Relaxed structures from a DFT study of CHCCO adsorbed on Rh(100)

They can include metastable forms and reference structures, such as a clean host or a free molecule. Learned potentials proposed many of the starting structures, and made any amorphous part.

A slab (C3HORh80), relaxed in rev-vdW-DF2 with the first 48 atoms held:
85
Lattice="10.7803 0 0 0 10.7803 0 0 0 25" pbc="T T F"
Rh 0 0 6
Rh 2.695 0 6
Rh 5.39 0 6
Rh 8.085 0 6
Rh 0 2.695 6
Rh 2.695 2.695 6
Rh 5.39 2.695 6
Rh 8.085 2.695 6
Rh 0 5.39 6
Rh 2.695 5.39 6
Rh 5.39 5.39 6
Rh 8.085 5.39 6
Rh 0 8.085 6
Rh 2.695 8.085 6
Rh 5.39 8.085 6
Rh 8.085 8.085 6
Rh 1.347 1.347 7.906
Rh 4.043 1.347 7.906
Rh 6.738 1.347 7.906
Rh 9.433 1.347 7.906
Rh 1.347 4.043 7.906
Rh 4.043 4.043 7.906
Rh 6.738 4.043 7.906
Rh 9.433 4.043 7.906
Rh 1.347 6.738 7.906
Rh 4.043 6.738 7.906
Rh 6.738 6.738 7.906
Rh 9.433 6.738 7.906
Rh 1.347 9.433 7.906
Rh 4.043 9.433 7.906
Rh 6.738 9.433 7.906
Rh 9.433 9.433 7.906
Rh 0 0 9.811
Rh 2.695 0 9.811
Rh 5.39 0 9.811
Rh 8.085 0 9.811
Rh 0 2.695 9.811
Rh 2.695 2.695 9.811
Rh 5.39 2.695 9.811
Rh 8.085 2.695 9.811
Rh 0 5.39 9.811
Rh 2.695 5.39 9.811
Rh 5.39 5.39 9.811
Rh 8.085 5.39 9.811
Rh 0 8.085 9.811
Rh 2.695 8.085 9.811
Rh 5.39 8.085 9.811
Rh 8.085 8.085 9.811
Rh 4.032 1.34 11.717
Rh 6.735 1.349 11.732
Rh 9.434 1.349 11.727
Rh 1.346 1.353 11.735
Rh 1.351 4.043 11.744
Rh 4.045 4.042 11.733
Rh 6.742 4.048 11.738
Rh 9.438 4.037 11.733
Rh 1.349 6.732 11.737
Rh 4.044 6.736 11.73
Rh 6.735 6.745 11.741
Rh 9.43 6.731 11.731
Rh 1.346 9.432 11.724
Rh 4.041 9.43 11.725
Rh 6.738 9.434 11.73
Rh 9.433 9.433 11.727
Rh 8.088 0.004 13.547
Rh 5.381 10.769 13.548
Rh 10.775 0.002 13.551
Rh 2.704 2.687 13.553
Rh 5.384 2.666 13.627
Rh 8.072 2.697 13.637
Rh 10.773 2.688 13.555
Rh 0.007 5.393 13.554
Rh 2.709 5.394 13.555
Rh 0.001 8.089 13.551
Rh 2.698 8.086 13.552
Rh 5.379 8.094 13.55
Rh 8.091 8.122 13.552
Rh 2.696 10.778 13.552
Rh 5.388 5.378 13.65
Rh 8.144 5.462 13.711
C 6.706 4.648 15.022
C 6.691 3.225 15.081
C 7.511 5.63 15.649
H 6.736 2.678 16.035
O 7.806 6.27 16.607

A slab (C3HORh80), relaxed in rev-vdW-DF2 with the first 48 atoms held:
85
Lattice="10.7803 0 0 0 10.7803 0 0 0 25" pbc="T T F"
Rh 0 0 6
Rh 2.695 0 6
Rh 5.39 0 6
Rh 8.085 0 6
Rh 0 2.695 6
Rh 2.695 2.695 6
Rh 5.39 2.695 6
Rh 8.085 2.695 6
Rh 0 5.39 6
Rh 2.695 5.39 6
Rh 5.39 5.39 6
Rh 8.085 5.39 6
Rh 0 8.085 6
Rh 2.695 8.085 6
Rh 5.39 8.085 6
Rh 8.085 8.085 6
Rh 1.347 1.347 7.906
Rh 4.043 1.347 7.906
Rh 6.738 1.347 7.906
Rh 9.433 1.347 7.906
Rh 1.347 4.043 7.906
Rh 4.043 4.043 7.906
Rh 6.738 4.043 7.906
Rh 9.433 4.043 7.906
Rh 1.347 6.738 7.906
Rh 4.043 6.738 7.906
Rh 6.738 6.738 7.906
Rh 9.433 6.738 7.906
Rh 1.347 9.433 7.906
Rh 4.043 9.433 7.906
Rh 6.738 9.433 7.906
Rh 9.433 9.433 7.906
Rh 0 0 9.811
Rh 2.695 0 9.811
Rh 5.39 0 9.811
Rh 8.085 0 9.811
Rh 0 2.695 9.811
Rh 2.695 2.695 9.811
Rh 5.39 2.695 9.811
Rh 8.085 2.695 9.811
Rh 0 5.39 9.811
Rh 2.695 5.39 9.811
Rh 5.39 5.39 9.811
Rh 8.085 5.39 9.811
Rh 0 8.085 9.811
Rh 2.695 8.085 9.811
Rh 5.39 8.085 9.811
Rh 8.085 8.085 9.811
Rh 1.347 1.346 11.724
Rh 4.049 1.346 11.735
Rh 9.427 1.349 11.737
Rh 6.738 1.351 11.744
Rh 1.345 4.041 11.725
Rh 4.035 4.033 11.717
Rh 6.737 4.045 11.733
Rh 9.431 4.044 11.73
Rh 1.349 6.738 11.73
Rh 4.044 6.735 11.732
Rh 6.743 6.742 11.738
Rh 9.44 6.735 11.742
Rh 1.348 9.434 11.727
Rh 4.044 9.434 11.727
Rh 6.732 9.438 11.733
Rh 9.426 9.431 11.731
Rh 2.684 5.381 13.548
Rh 2.699 8.088 13.547
Rh 0.004 0.001 13.551
Rh 8.088 0.007 13.554
Rh 0.001 2.698 13.552
Rh 2.693 2.696 13.552
Rh 5.382 2.704 13.553
Rh 8.089 2.71 13.555
Rh 0.009 5.379 13.55
Rh 5.361 5.384 13.627
Rh 0.037 8.091 13.552
Rh 5.392 8.072 13.637
Rh 2.697 10.775 13.551
Rh 5.383 10.773 13.555
Rh 8.073 5.388 13.65
Rh 8.157 8.145 13.711
C 7.344 6.707 15.022
C 5.921 6.691 15.081
C 8.323 7.515 15.651
H 5.373 6.736 16.034
O 8.96 7.811 16.61

A slab (C3HORh80), relaxed in rev-vdW-DF2 with the first 48 atoms held:
85
Lattice="10.7803 0 0 0 10.7803 0 0 0 25" pbc="T T F"
Rh 0 0 6
Rh 2.695 0 6
Rh 5.39 0 6
Rh 8.085 0 6
Rh 0 2.695 6
Rh 2.695 2.695 6
Rh 5.39 2.695 6
Rh 8.085 2.695 6
Rh 0 5.39 6
Rh 2.695 5.39 6
Rh 5.39 5.39 6
Rh 8.085 5.39 6
Rh 0 8.085 6
Rh 2.695 8.085 6
Rh 5.39 8.085 6
Rh 8.085 8.085 6
Rh 1.347 1.347 7.906
Rh 4.043 1.347 7.906
Rh 6.738 1.347 7.906
Rh 9.433 1.347 7.906
Rh 1.347 4.043 7.906
Rh 4.043 4.043 7.906
Rh 6.738 4.043 7.906
Rh 9.433 4.043 7.906
Rh 1.347 6.738 7.906
Rh 4.043 6.738 7.906
Rh 6.738 6.738 7.906
Rh 9.433 6.738 7.906
Rh 1.347 9.433 7.906
Rh 4.043 9.433 7.906
Rh 6.738 9.433 7.906
Rh 9.433 9.433 7.906
Rh 0 0 9.811
Rh 2.695 0 9.811
Rh 5.39 0 9.811
Rh 8.085 0 9.811
Rh 0 2.695 9.811
Rh 2.695 2.695 9.811
Rh 5.39 2.695 9.811
Rh 8.085 2.695 9.811
Rh 0 5.39 9.811
Rh 2.695 5.39 9.811
Rh 5.39 5.39 9.811
Rh 8.085 5.39 9.811
Rh 0 8.085 9.811
Rh 2.695 8.085 9.811
Rh 5.39 8.085 9.811
Rh 8.085 8.085 9.811
Rh 1.348 1.347 11.728
Rh 4.043 1.347 11.727
Rh 6.737 1.347 11.728
Rh 9.433 1.353 11.731
Rh 1.353 4.039 11.723
Rh 4.043 4.048 11.738
Rh 6.732 4.039 11.723
Rh 9.433 4.045 11.736
Rh 1.349 6.734 11.734
Rh 4.043 6.737 11.744
Rh 6.737 6.735 11.734
Rh 9.433 6.742 11.736
Rh 1.344 9.429 11.732
Rh 4.043 9.429 11.737
Rh 6.741 9.429 11.732
Rh 9.433 9.44 11.738
Rh 0.007 0.018 13.55
Rh 8.079 0.017 13.55
Rh 2.693 0.002 13.554
Rh 5.392 0.002 13.554
Rh 0.007 2.692 13.55
Rh 2.692 2.696 13.553
Rh 5.393 2.696 13.553
Rh 8.078 2.692 13.55
Rh 2.686 5.384 13.556
Rh 5.4 5.384 13.556
Rh 8.094 5.389 13.637
Rh 10.771 5.389 13.637
Rh 0.026 8.108 13.635
Rh 2.693 8.088 13.554
Rh 5.393 8.088 13.554
Rh 8.061 8.107 13.636
C 9.432 5.965 15.07
C 9.433 7.411 15.059
H 9.432 5.419 16.026
C 9.459 8.327 16.047
O 9.473 9.112 16.908

A slab (C3HORh80), relaxed in rev-vdW-DF2 with the first 48 atoms held:
85
Lattice="10.7803 0 0 0 10.7803 0 0 0 25" pbc="T T F"
Rh 0 0 6
Rh 2.695 0 6
Rh 5.39 0 6
Rh 8.085 0 6
Rh 0 2.695 6
Rh 2.695 2.695 6
Rh 5.39 2.695 6
Rh 8.085 2.695 6
Rh 0 5.39 6
Rh 2.695 5.39 6
Rh 5.39 5.39 6
Rh 8.085 5.39 6
Rh 0 8.085 6
Rh 2.695 8.085 6
Rh 5.39 8.085 6
Rh 8.085 8.085 6
Rh 1.347 1.347 7.906
Rh 4.043 1.347 7.906
Rh 6.738 1.347 7.906
Rh 9.433 1.347 7.906
Rh 1.347 4.043 7.906
Rh 4.043 4.043 7.906
Rh 6.738 4.043 7.906
Rh 9.433 4.043 7.906
Rh 1.347 6.738 7.906
Rh 4.043 6.738 7.906
Rh 6.738 6.738 7.906
Rh 9.433 6.738 7.906
Rh 1.347 9.433 7.906
Rh 4.043 9.433 7.906
Rh 6.738 9.433 7.906
Rh 9.433 9.433 7.906
Rh 0 0 9.811
Rh 2.695 0 9.811
Rh 5.39 0 9.811
Rh 8.085 0 9.811
Rh 0 2.695 9.811
Rh 2.695 2.695 9.811
Rh 5.39 2.695 9.811
Rh 8.085 2.695 9.811
Rh 0 5.39 9.811
Rh 2.695 5.39 9.811
Rh 5.39 5.39 9.811
Rh 8.085 5.39 9.811
Rh 0 8.085 9.811
Rh 2.695 8.085 9.811
Rh 5.39 8.085 9.811
Rh 8.085 8.085 9.811
Rh 4.046 1.348 11.73
Rh 6.739 1.349 11.731
Rh 9.434 1.34 11.73
Rh 1.351 1.353 11.75
Rh 1.35 4.048 11.736
Rh 4.042 4.038 11.73
Rh 6.743 4.041 11.73
Rh 9.448 4.027 11.745
Rh 1.347 6.739 11.734
Rh 4.045 6.738 11.726
Rh 6.739 6.735 11.724
Rh 9.434 6.731 11.73
Rh 1.342 9.438 11.732
Rh 4.034 9.444 11.735
Rh 6.737 9.431 11.724
Rh 9.425 9.424 11.718
Rh 8.075 2.692 13.549
Rh 2.696 8.084 13.548
Rh 5.389 8.087 13.549
Rh 8.074 10.767 13.547
Rh 5.41 2.696 13.551
Rh 2.701 5.418 13.55
Rh 5.397 5.395 13.552
Rh 8.085 5.39 13.552
Rh 10.776 5.4 13.552
Rh 8.084 8.082 13.551
Rh 10.773 8.088 13.551
Rh 10.77 10.749 13.621
Rh 2.712 10.758 13.574
Rh 5.401 10.775 13.551
Rh 2.787 2.743 13.706
Rh 10.712 2.719 13.692
C 1.448 2.072 15.059
C 0.403 1.164 15.157
C 2.395 2.882 15.695
H 10.67 0.97 16.109
O 2.867 3.371 16.674
